Simulation summary

compound & symmetry & functional & result \\
\hline
Au$_3$AgTa$_4$Zr$_4$ & I4mm & HSE06 & density of states N(E) averaged over approximately E$_F$ ± 0.4 eV 0.647 states/eV per atom \\
Al$_2$AgCuTa$_2$ & C2/m & PBEsol & density of states N(E) averaged over approximately E$_F$ ± 0.4 eV 0.571 states/eV per atom; highest Γ-point phonon frequency of the simulation cell 491.8 cm^-1; excess enthalpy over a mechanical mixture of Imma TaCuAl and Imma TaAgAl 8.116 meV atom⁻¹ \\
Cu$_3$AgPt & Cm & r2SCAN+rVV10 & density of states N(E) averaged over approximately E$_F$ ± 0.4 eV 0.325 states/eV per atom \\
ZnGeAs$_2$ & C2 & r2SCAN & density of states N(E) averaged over approximately E$_F$ ± 0.4 eV 0.062 states/eV per atom \\
YPt2Pd & Cmmm & r2SCAN+SOC & density of states N(E) averaged over approximately E$_F$ ± 0.4 eV 0.656 states/eV per atom \\
ZnCu$_2$GeSe$_3$Te & Cm & GAM & density of states N(E) averaged over approximately E$_F$ ± 0.4 eV 0.167 states/eV per atom \\
FeLaSi$_3$ & Fmm2 & r2SCAN+SOC & density of states N(E) averaged over approximately E$_F$ ± 0.4 eV 0.438 states/eV per atom \\
Ti2LiSn & Cmmm & r2SCAN & density of states N(E) averaged over approximately E$_F$ ± 0.4 eV 1.001 states/eV per atom; highest Γ-point phonon frequency of the simulation cell 413.3 cm^-1 \\
ZnNiTi$_4$ & P4/mmm & r2SCAN & density of states N(E) averaged over approximately E$_F$ ± 0.4 eV 0.776 states/eV per atom \\
BiAu$_2$CuSe$_4$ & I$\bar{4}$2m & optB88-vdW & density of states N(E) averaged over approximately E$_F$ ± 0.4 eV 0.614 states/eV per atom \\
ordered CoPt$_4$Zn$_{0.5}$Cd$_{0.5}$ & I4/mmm & AM05 & density of states N(E) averaged over approximately E$_F$ ± 0.4 eV 0.863 states/eV per atom; spin polarization ratio near the Fermi energy -29.24 %; largest single-site spin moment (m$_{max}$) 1.996 μ_B \\
C5Bi4 & R3c & rVV10 & density of states N(E) averaged over approximately E$_F$ ± 0.4 eV 0.346 states/eV per atom; polycrystalline shear modulus in the Voigt-Reuss-Hill approximation 11.74 GPa; Young's modulus (Voigt–Reuss–Hill average) 32.32 GPa; elastic tensor component C$_{11}$ 70.97 GPa; elastic tensor component C$_{12}$ 51.37 GPa; elastic tensor component C$_{13}$ 37.68 GPa \\
NbHf$_2$Te$_6$ & P$\bar{3}$1m & rVV10 & density of states N(E) averaged over approximately E$_F$ ± 0.4 eV 0.572 states/eV per atom; polycrystalline shear modulus in the Voigt-Reuss-Hill approximation 20.62 GPa; Young's modulus (Voigt–Reuss–Hill average) 50.89 GPa; highest Γ-point phonon frequency of the simulation cell 185.0 cm^-1; excess enthalpy over a mechanical mixture of P$\bar{3}$m1 HfTe$_2$ and P$\bar{3}$m1 NbTe$_2$ 26.9 meV atom⁻¹; Poisson's ratio (Voigt–Reuss–Hill average) 0.234 \\
AlAu$_2$MgCa & F222 & AM05 & density of states N(E) averaged over approximately E$_F$ ± 0.4 eV 0.465 states/eV per atom \\
Al$_2$AgCuCo$_4$ & Cmmm & HSE06 & density of states N(E) averaged over approximately E$_F$ ± 0.4 eV 0.211 states/eV per atom; spin polarization ratio near the Fermi energy 25.96 %; highest Γ-point phonon frequency of the simulation cell 303.5 cm^-1; largest single-site spin moment (m$_{max}$) 1.973 μ_B \\
AuGeSeS$_2$ & C2/m & HSE06+D3(BJ) & density of states N(E) averaged over approximately E$_F$ ± 0.4 eV 0.332 states/eV per atom \\